{"compound": "C_O + H near the interface of amorphous HfO2 on amorphous In3GaZn2O8", "system": "0.5 angstroms inside the In3GaZn2O8 (amorphous) from interface 1", "method": "TASK", "remark": "one site in one model; a metastable level in HSE06; the glass itself may hold the carrier; the passivant doesn't stay bonded at the defect; includes a wider rearrangement of the stack; the same calculation in HSE06 missed its lab check", "trap energy E_T − E_V for the +5/+4 transition, with respect to the a-In3GaZn2O8 valence band [eV]": 1.98, "trap energy E_T − E_V for the +4/+3 transition, with respect to the a-In3GaZn2O8 valence band [eV]": 0.79}
{"compound": "interstitial O atom in the vicinity of the a-Al2O3/a-In3GaZn2O8 interface", "system": "3.4 Å into amorphous In3GaZn2O8 from interface 2, bonded to 1 In + 1 O + 1 Zn at charge 0 and to 1 In + 2 Zn at charge -2", "method": "HSE06 hybrid DFT", "remark": "one site in one model; a metastable level; the glass itself may hold the carrier; this method missed its lab check", "trap energy E_T − E_V for the 0/-1 transition, with respect to the a-In3GaZn2O8 valence band [eV]": 1.99, "depth of the (0/-1) defect level below the conduction band edge of amorphous In3GaZn2O8 [eV]": 0.27, "trap energy E_T − E_V for the 0/-1 transition, with respect to the a-Al2O3 valence band [eV]": 2.48, "depth of the (0/-1) defect level below the conduction band edge of amorphous Al2O3 [eV]": 2.96}